Q: What does r²SCAN give for BaNi2Ge2 in Cmcm?
A: The zz component of the Ba electric-field-gradient tensor in its principal axis system is -13.0 ×10²¹ V/m², the asymmetry parameter η of the Ba EFG tensor is 0.76, the Ba NQCC (absolute value) is 74.5 MHz, the position of the highest-frequency peak in the barium NQR spectrum is 40.6 MHz, the zz component of the Ni electric-field-gradient tensor in its principal axis system is 3.04 ×10²¹ V/m² and the asymmetry parameter η of the Ni EFG tensor is 0.22.